Within DFT (LDA), TiV5W2 in I4/mmm is found to have a density of states within about 0.4 eV of the Fermi level of 1.421 states/eV per atom. Within optB88-vdW, SrAgCuGe2 in I-4m2 is found to have a density of states within about 0.4 eV of the Fermi level of 0.330 states/eV per atom. Within SOGGA, Pt-site Ni in YPt$_{2}$Pd in No. 123 (1 out of 16) is found to have a density of states within about 0.4 eV of the Fermi level of 0.746 states/eV per atom. Within TASK, neutral B in an interstitial position in MnFe$_{3}$N$_{4}$ in No. 121 (supercell of 32 atoms) is found to have a density of states within about 0.4 eV of the Fermi level of 0.561 states/eV per atom.